Relaxed structures from a DFT study of interstitial Zn at the Ga core of the 90° Shockley partial in GaSb (F-43m)

They can include metastable forms and reference structures, such as a clean host or a free molecule. Learned potentials proposed many of the starting structures, and made any amorphous part.

The defect in the dipole's cell (Ga288Sb288Zn, charge +1), relaxed in r2SCAN:
577
Lattice="21.2393 -21.3152 0.0118 23.7565 21.3152 -0.032 0 0 17.3492" pbc="T T T"
Sb 22.115 -18.208 0.008
Sb 16.971 -14.639 0.009
Sb 24.482 -14.65 0.002
Ga 19.48 -13.751 0.01
Sb 11.882 -11.095 0.02
Sb 19.442 -11.088 0.007
Ga 21.95 -10.208 0.002
Sb 21.983 -7.547 0.003
Ga 24.49 -6.659 -0.002
Ga 31.917 -6.707 0.012
Ga 9.296 -6.616 0.021
Ga 16.977 -6.645 0
Sb 31.965 -4.056 0.012
Sb 9.235 -3.956 0.018
Sb 24.612 -3.997 -0.002
Ga 4.135 -3.11 0.011
Ga 19.651 -3.114 -0.002
Ga 27.122 -3.101 -0.01
Sb 20.017 -0.466 -0.007
Ga 1.216 0.448 0.024
Sb 22.858 3.1 -0.008
Sb 38.348 3.06 0.003
Sb 15.525 3.231 -0.01
Ga 25.381 4.007 -0.008
Ga 40.844 4.017 -0.013
Ga 18.004 4.053 -0.007
Sb 33.099 6.603 0.021
Sb 18.07 6.686 0
Sb 25.501 6.664 -0.005
Ga 28.022 7.543 -0.001
Ga 35.628 7.525 -0.007
Ga 20.554 7.561 -0.007
Sb 20.575 10.208 -0.002
Sb 28.061 10.206 -0.003
Ga 15.609 11.041 0.021
Ga 23.062 11.104 -0.01
Ga 30.578 11.092 0.011
Sb 23.021 13.761 -0.012
Sb 30.553 13.76 -0.004
Ga 18.054 14.569 -0.018
Ga 25.513 14.651 -0.013
Sb 25.396 17.31 -0.021
Ga 20.399 18.179 -0.019
Sb 3.754 -0.454 0.081
Ga 8.616 0.461 0.057
Ga 33.074 3.91 0.066
Sb 15.582 13.678 0.063
Ga 34.464 -3.265 0.185
Ga 15 0.662 0.309
Sb 34.985 -0.685 0.693
Ga 12.701 0.696 1.278
Sb 37.623 -0.661 1.915
Sb 13.227 -3.853 1.987
Ga 10.546 -1.558 2.034
Sb 11.88 3.152 2.025
Sb 30.625 -11.105 2.14
Ga 13.174 -6.537 2.105
Sb 31.104 -0.501 2.117
Sb 23.732 -0.447 2.145
Ga 26.282 0.458 2.087
Ga 42.509 0.469 2.137
Sb 26.639 3.104 2.148
Ga 7.024 4.055 2.124
Ga 14.293 4.144 2.123
Ga 9.416 7.582 2.092
Sb 21.647 17.286 2.148
Ga 24.116 18.191 2.147
Sb 18.385 -18.195 2.176
Ga 20.875 -17.295 2.179
Sb 20.748 -14.643 2.174
Sb 28.185 -14.622 2.151
Ga 15.655 -13.795 2.178
Ga 23.241 -13.757 2.17
Sb 15.65 -11.106 2.17
Sb 23.198 -11.101 2.167
Ga 33.125 -10.293 2.155
Ga 10.624 -10.162 2.193
Ga 18.173 -10.209 2.178
Ga 25.687 -10.206 2.167
Sb 33.112 -7.667 2.161
Sb 25.714 -7.554 2.165
Sb 10.636 -7.466 2.179
Sb 18.211 -7.536 2.183
Ga 20.738 -6.661 2.174
Ga 28.208 -6.677 2.157
Sb 5.417 -3.979 2.2
Sb 20.868 -3.997 2.179
Sb 28.303 -4.02 2.158
Ga 38.002 -3.276 2.165
Ga 30.797 -3.159 2.183
Ga 7.943 -3.085 2.229
Ga 15.845 -3.067 2.156
Ga 23.393 -3.098 2.163
Sb 16.427 -0.448 2.23
Ga 18.914 0.443 2.193
Ga 5.046 0.466 2.23
Sb 4.584 3.109 2.164
Sb 19.154 3.099 2.166
Ga 36.933 3.859 2.164
Ga 21.649 3.997 2.164
Ga 29.209 3.966 2.156
Sb 29.297 6.64 2.159
Sb 36.884 6.568 2.154
Sb 21.765 6.653 2.163
Sb 14.354 6.754 2.163
Ga 31.842 7.504 2.203
Ga 16.85 7.556 2.169
Ga 24.262 7.557 2.163
Sb 16.854 10.189 2.185
Sb 24.302 10.216 2.163
Sb 31.87 10.198 2.177
Ga 19.331 11.083 2.167
Ga 26.807 11.108 2.163
Sb 19.289 13.73 2.166
Sb 26.781 13.771 2.161
Ga 21.764 14.632 2.159
Ga 29.288 14.67 2.165
Sb 23.771 20.851 2.155
Ga 35.587 -6.82 2.272
Sb 34.288 3.008 2.289
Sb 35.558 -4.189 2.372
Sb 7.652 -0.382 2.4
Ga 33.549 0.442 2.609
Sb 12.721 -0.39 3.885
Sb 41.223 -0.468 4.241
Ga 29.873 0.446 4.237
Ga 38.649 0.45 4.198
Ga 10.67 4.1 4.224
Sb 10.653 6.729 4.247
Sb 22.122 -18.206 4.347
Sb 16.968 -14.653 4.34
Sb 24.476 -14.655 4.34
Ga 19.479 -13.763 4.341
Ga 26.955 -13.769 4.334
Sb 19.445 -11.102 4.339
Sb 26.904 -11.123 4.331
Ga 29.387 -10.257 4.315
Ga 14.395 -10.163 4.331
Ga 21.952 -10.218 4.336
Sb 21.989 -7.558 4.334
Sb 29.38 -7.625 4.324
Sb 14.413 -7.471 4.303
Ga 31.88 -6.854 4.329
Ga 24.49 -6.66 4.331
Sb 31.88 -4.237 4.326
Sb 24.611 -4.003 4.327
Ga 19.63 -3.091 4.348
Ga 27.114 -3.11 4.323
Ga 12.13 -3.036 4.26
Sb 3.751 -0.462 4.348
Sb 27.385 -0.455 4.298
Ga 1.243 0.456 4.326
Sb 15.449 3.116 4.272
Sb 22.873 3.102 4.329
Sb 38.317 3.094 4.317
Sb 8.204 3.208 4.317
Ga 17.938 3.988 4.329
Ga 25.398 4.003 4.319
Ga 40.84 4.003 4.304
Sb 18.041 6.64 4.338
Sb 25.517 6.667 4.325
Ga 20.53 7.53 4.33
Ga 35.629 7.506 4.334
Ga 13.128 7.591 4.33
Ga 28.039 7.557 4.324
Sb 13.116 10.215 4.336
Sb 20.561 10.182 4.331
Sb 28.086 10.229 4.326
Ga 23.047 11.089 4.332
Ga 30.609 11.135 4.335
Sb 23.009 13.746 4.329
Sb 30.613 13.823 4.328
Ga 18.052 14.59 4.344
Ga 25.5 14.636 4.327
Sb 25.371 17.294 4.322
Ga 20.406 18.195 4.312
Ga 24.597 -17.304 4.35
Sb 11.883 -11.11 4.354
Ga 16.96 -6.614 4.352
Ga 9.386 -6.53 4.364
Sb 39.213 -4.077 4.359
Sb 17.061 -3.942 4.364
Sb 9.41 -3.82 4.389
Ga 4.098 -3.123 4.358
Sb 19.997 -0.443 4.415
Ga 15.219 0.451 4.382
Ga 22.545 0.451 4.353
Sb 30.436 3.061 4.353
Sb 33.092 6.592 4.404
Ga 15.618 11.025 4.362
Sb 15.601 13.653 4.403
Ga 34.289 -3.293 4.538
Ga 33.057 3.896 4.463
Ga 8.781 0.636 4.676
Sb 33.802 -0.699 5.063
Ga 11.072 0.627 5.679
Sb 31.15 -0.674 6.257
Sb 37.665 -0.508 6.431
Ga 42.487 0.453 6.415
Sb 11.822 3.122 6.363
Ga 9.426 7.57 6.436
Sb 18.357 -18.208 6.51
Ga 20.854 -17.31 6.514
Sb 20.736 -14.654 6.514
Sb 28.186 -14.62 6.514
Ga 23.231 -13.77 6.511
Ga 15.704 -13.747 6.509
Sb 15.675 -11.077 6.494
Sb 23.187 -11.113 6.508
Sb 30.628 -11.108 6.481
Ga 33.116 -10.258 6.516
Ga 10.627 -10.178 6.525
Ga 18.195 -10.201 6.506
Ga 25.676 -10.222 6.497
Sb 25.696 -7.573 6.501
Sb 33.107 -7.631 6.525
Sb 10.638 -7.484 6.531
Sb 18.233 -7.539 6.501
Ga 20.755 -6.662 6.503
Ga 28.189 -6.714 6.495
Ga 13.177 -6.574 6.498
Sb 28.254 -4.07 6.498
Sb 5.417 -4.009 6.513
Sb 20.887 -4.003 6.5
Sb 13.242 -3.881 6.524
Ga 30.742 -3.275 6.475
Ga 37.959 -3.173 6.507
Ga 7.915 -3.064 6.525
Ga 23.411 -3.103 6.499
Sb 23.757 -0.455 6.51
Ga 26.263 0.476 6.489
Sb 4.592 3.112 6.505
Sb 19.131 3.089 6.502
Sb 26.62 3.119 6.499
Ga 14.305 3.998 6.459
Ga 21.641 3.984 6.494
Ga 29.17 4.003 6.492
Ga 37.039 3.987 6.524
Ga 7.043 4.058 6.513
Sb 14.328 6.647 6.48
Sb 21.76 6.645 6.499
Sb 29.282 6.667 6.503
Sb 36.95 6.654 6.501
Ga 16.816 7.518 6.506
Ga 24.263 7.543 6.494
Ga 31.819 7.542 6.54
Sb 16.841 10.16 6.529
Sb 24.301 10.204 6.497
Sb 31.861 10.222 6.514
Ga 19.325 11.052 6.5
Ga 26.807 11.092 6.496
Sb 19.296 13.699 6.498
Sb 26.774 13.755 6.493
Ga 21.761 14.638 6.495
Ga 29.28 14.645 6.493
Sb 21.648 17.297 6.488
Ga 24.119 18.201 6.49
Sb 23.793 20.864 6.461
Ga 35.594 -6.808 6.576
Sb 35.565 -4.177 6.645
Ga 15.833 -3.017 6.558
Sb 7.333 -0.445 6.611
Ga 18.689 0.446 6.576
Ga 4.855 0.45 6.551
Sb 34.52 3.059 6.633
Sb 16.087 -0.355 6.735
Ga 35.238 0.487 6.942
Sb 11.068 -0.423 8.197
Ga 30.139 0.449 8.54
Ga 10.689 4.077 8.549
Ga 29.408 -10.211 8.648
Sb 14.45 -7.526 8.645
Ga 11.716 -3.015 8.568
Sb 27.555 -0.459 8.59
Sb 41.384 -0.47 8.623
Ga 38.901 0.433 8.551
Sb 30.474 3.09 8.633
Sb 10.646 6.705 8.601
Ga 13.131 7.55 8.644
Sb 22.116 -18.209 8.684
Ga 24.593 -17.311 8.682
Sb 24.484 -14.654 8.678
Sb 16.972 -14.642 8.683
Ga 19.481 -13.754 8.685
Ga 26.951 -13.723 8.669
Sb 11.883 -11.102 8.698
Sb 19.444 -11.092 8.681
Sb 26.917 -11.081 8.668
Ga 14.408 -10.203 8.67
Ga 21.952 -10.21 8.677
Sb 29.425 -7.567 8.664
Sb 21.987 -7.549 8.677
Ga 16.987 -6.653 8.673
Ga 24.493 -6.659 8.673
Ga 31.917 -6.707 8.686
Ga 9.308 -6.63 8.698
Sb 31.964 -4.056 8.686
Sb 39.202 -4.106 8.652
Sb 9.213 -3.964 8.705
Sb 17.118 -3.99 8.673
Sb 24.617 -3.998 8.672
Ga 4.144 -3.108 8.696
Ga 19.666 -3.113 8.674
Ga 27.125 -3.101 8.665
Sb 20.018 -0.464 8.672
Ga 1.224 0.447 8.703
Ga 8.6 0.426 8.746
Ga 22.53 0.454 8.654
Sb 8.267 3.104 8.654
Sb 22.859 3.101 8.668
Sb 38.348 3.059 8.678
Sb 15.522 3.23 8.668
Ga 33.074 3.909 8.741
Ga 25.383 4.009 8.667
Ga 40.844 4.014 8.662
Ga 18 4.051 8.67
Sb 33.098 6.602 8.697
Sb 18.069 6.684 8.675
Sb 25.503 6.666 8.67
Ga 28.024 7.545 8.674
Ga 35.629 7.519 8.669
Ga 20.553 7.561 8.668
Sb 13.122 10.177 8.653
Sb 20.575 10.208 8.673
Sb 28.065 10.21 8.672
Ga 15.608 11.04 8.696
Ga 23.062 11.104 8.665
Ga 30.583 11.094 8.687
Sb 15.581 13.677 8.738
Sb 23.022 13.761 8.663
Sb 30.557 13.765 8.672
Ga 18.052 14.569 8.657
Ga 25.515 14.652 8.663
Sb 25.403 17.311 8.657
Ga 20.397 18.179 8.657
Sb 3.766 -0.451 8.765
Ga 34.464 -3.264 8.859
Ga 14.956 0.67 9.004
Sb 34.984 -0.685 9.367
Ga 12.665 0.653 10
Sb 37.622 -0.661 10.59
Sb 13.234 -3.866 10.681
Sb 11.878 3.145 10.689
Sb 20.749 -14.643 10.849
Sb 28.185 -14.622 10.82
Ga 23.242 -13.758 10.844
Sb 15.653 -11.114 10.846
Sb 23.199 -11.103 10.842
Sb 30.624 -11.1 10.811
Ga 33.125 -10.291 10.829
Ga 25.688 -10.207 10.84
Sb 33.112 -7.666 10.835
Sb 25.715 -7.555 10.84
Ga 20.743 -6.663 10.847
Ga 28.208 -6.677 10.832
Ga 13.179 -6.556 10.773
Sb 28.304 -4.021 10.834
Ga 37.999 -3.276 10.84
Ga 15.864 -3.053 10.816
Ga 23.401 -3.098 10.837
Sb 31.105 -0.501 10.792
Sb 23.735 -0.447 10.82
Ga 26.284 0.458 10.762
Ga 42.511 0.47 10.812
Sb 4.591 3.098 10.839
Sb 19.154 3.099 10.841
Sb 26.64 3.105 10.823
Ga 36.933 3.858 10.84
Ga 21.649 3.997 10.839
Ga 29.21 3.966 10.831
Ga 7.027 4.055 10.787
Ga 14.289 4.141 10.8
Sb 29.298 6.641 10.835
Sb 36.884 6.566 10.83
Sb 21.766 6.654 10.838
Sb 14.351 6.751 10.838
Ga 9.414 7.588 10.761
Ga 16.848 7.554 10.844
Ga 24.263 7.559 10.838
Sb 24.305 10.219 10.838
Ga 19.331 11.082 10.842
Ga 26.811 11.112 10.838
Sb 19.289 13.729 10.841
Sb 26.787 13.776 10.835
Ga 21.763 14.632 10.833
Ga 29.297 14.677 10.845
Sb 21.647 17.286 10.823
Ga 24.116 18.191 10.822
Sb 23.773 20.851 10.83
Sb 18.386 -18.195 10.851
Ga 20.876 -17.296 10.854
Ga 15.657 -13.801 10.853
Ga 10.625 -10.165 10.87
Ga 18.176 -10.213 10.852
Sb 10.638 -7.468 10.862
Sb 18.217 -7.541 10.858
Ga 35.586 -6.82 10.946
Sb 5.454 -3.972 10.872
Sb 20.878 -3.999 10.854
Ga 30.797 -3.159 10.858
Ga 7.968 -3.036 10.921
Sb 16.416 -0.435 10.91
Ga 18.907 0.443 10.871
Ga 5.074 0.453 10.915
Ga 31.842 7.504 10.878
Sb 16.853 10.187 10.859
Sb 31.87 10.199 10.854
Sb 35.556 -4.189 11.047
Sb 34.288 3.007 10.964
Sb 7.661 -0.37 11.074
Ga 33.549 0.442 11.284
Sb 12.679 -0.395 12.526
Ga 12.104 -2.999 12.917
Sb 41.222 -0.468 12.915
Ga 29.873 0.446 12.912
Ga 38.649 0.45 12.872
Sb 15.443 3.098 12.942
Ga 10.671 4.115 12.879
Sb 10.651 6.741 12.916
Sb 22.125 -18.205 13.021
Ga 24.602 -17.306 13.021
Sb 16.968 -14.653 13.017
Sb 24.478 -14.657 13.013
Ga 19.479 -13.763 13.015
Ga 26.956 -13.768 13.005
Sb 11.883 -11.108 13.031
Sb 19.445 -11.102 13.015
Sb 26.904 -11.123 13.005
Ga 29.387 -10.257 12.989
Ga 14.396 -10.164 13.001
Ga 21.953 -10.217 13.01
Sb 21.989 -7.558 13.011
Sb 29.38 -7.625 13
Sb 14.416 -7.474 12.977
Ga 31.88 -6.854 13.004
Ga 24.49 -6.661 13.006
Ga 16.96 -6.614 13.021
Ga 9.393 -6.5 13.042
Sb 31.88 -4.237 13.002
Sb 39.213 -4.076 13.033
Sb 24.612 -4.004 13.004
Sb 17.065 -3.942 13.029
Ga 4.111 -3.122 13.025
Ga 19.631 -3.092 13.014
Ga 27.115 -3.11 12.999
Sb 3.757 -0.46 13.023
Sb 27.386 -0.456 12.973
Ga 1.248 0.457 13.001
Ga 22.546 0.451 13.027
Sb 22.873 3.102 13.003
Sb 30.436 3.061 13.028
Sb 38.318 3.094 12.992
Sb 8.199 3.234 12.992
Ga 17.929 3.98 13.002
Ga 25.398 4.004 12.994
Ga 40.841 4.003 12.98
Sb 18.038 6.635 13.011
Sb 25.518 6.669 12.999
Ga 20.527 7.528 13.004
Ga 35.629 7.507 13.009
Ga 13.129 7.595 13.004
Ga 28.041 7.56 12.999
Sb 13.117 10.218 13.01
Sb 20.561 10.181 13.005
Sb 28.09 10.233 13.001
Ga 15.619 11.027 13.036
Ga 23.047 11.089 13.006
Ga 30.613 11.143 13.013
Sb 23.01 13.746 13.002
Sb 30.623 13.832 13.005
Ga 18.052 14.591 13.019
Ga 25.502 14.638 13
Sb 25.38 17.295 12.991
Ga 20.404 18.196 12.986
Sb 9.42 -3.789 13.05
Sb 19.999 -0.444 13.088
Ga 15.156 0.428 13.056
Ga 33.057 3.897 13.138
Sb 33.093 6.592 13.079
Sb 15.601 13.654 13.077
Ga 34.289 -3.292 13.214
Ga 8.747 0.66 13.342
Sb 33.802 -0.699 13.738
Ga 11.054 0.708 14.274
Sb 31.15 -0.674 14.933
Sb 11.825 3.16 15.029
Sb 37.665 -0.508 15.105
Ga 42.485 0.454 15.088
Ga 14.316 4.004 15.126
Ga 9.428 7.571 15.111
Sb 23.791 20.864 15.13
Sb 18.357 -18.207 15.185
Ga 20.855 -17.309 15.188
Sb 20.736 -14.652 15.189
Sb 28.184 -14.609 15.19
Ga 23.231 -13.768 15.183
Ga 15.703 -13.742 15.184
Sb 15.672 -11.072 15.17
Sb 23.187 -11.111 15.182
Sb 30.629 -11.107 15.156
Ga 33.117 -10.256 15.191
Ga 10.626 -10.161 15.198
Ga 18.193 -10.197 15.181
Ga 25.677 -10.223 15.172
Sb 25.696 -7.573 15.177
Sb 33.108 -7.63 15.2
Sb 10.643 -7.466 15.205
Sb 18.228 -7.534 15.177
Ga 20.751 -6.66 15.177
Ga 28.189 -6.715 15.171
Ga 13.181 -6.534 15.156
Sb 28.254 -4.071 15.174
Sb 5.42 -4.006 15.182
Sb 20.88 -4.002 15.174
Sb 13.231 -3.856 15.169
Ga 30.742 -3.275 15.151
Ga 37.96 -3.173 15.181
Ga 7.921 -3.07 15.204
Ga 23.406 -3.104 15.174
Ga 15.808 -3.035 15.21
Sb 23.757 -0.456 15.184
Ga 18.685 0.443 15.246
Ga 4.86 0.452 15.228
Ga 26.263 0.476 15.163
Sb 4.592 3.114 15.181
Sb 19.13 3.086 15.175
Sb 26.62 3.119 15.174
Ga 21.64 3.983 15.167
Ga 29.17 4.004 15.167
Ga 37.039 3.988 15.199
Ga 7.037 4.073 15.189
Sb 21.759 6.645 15.172
Sb 14.332 6.653 15.153
Sb 29.283 6.668 15.177
Sb 36.95 6.656 15.176
Ga 16.819 7.522 15.179
Ga 24.262 7.543 15.168
Ga 31.819 7.545 15.214
Sb 16.843 10.163 15.202
Sb 24.301 10.204 15.171
Sb 31.863 10.226 15.19
Ga 19.326 11.053 15.174
Ga 26.807 11.092 15.17
Sb 19.297 13.7 15.171
Sb 26.774 13.755 15.166
Ga 21.762 14.638 15.168
Ga 29.281 14.648 15.167
Sb 21.649 17.297 15.159
Ga 24.12 18.201 15.158
Ga 35.595 -6.807 15.251
Sb 35.565 -4.177 15.32
Sb 7.339 -0.445 15.288
Sb 34.52 3.06 15.308
Sb 16.09 -0.371 15.387
Ga 35.238 0.487 15.617
Sb 11.093 -0.395 16.802
Zn 11.736 -3.043 17.187
Ga 30.138 0.449 17.214
Ga 38.901 0.434 17.225
Ga 10.692 4.082 17.228
Ga 26.951 -13.721 17.348
Sb 26.917 -11.079 17.345
Ga 14.404 -10.185 17.343
Ga 29.41 -10.214 17.325
Sb 29.426 -7.568 17.34
Sb 14.438 -7.507 17.315
Sb 39.204 -4.105 17.326
Sb 17.1 -3.983 17.344
Sb 27.553 -0.459 17.265
Sb 41.384 -0.47 17.297
Ga 22.528 0.453 17.327
Sb 8.263 3.126 17.332
Sb 30.474 3.091 17.307
Sb 10.648 6.709 17.277
Ga 13.134 7.552 17.318
Sb 13.124 10.179 17.327
Ga 24.59 -17.305 17.353
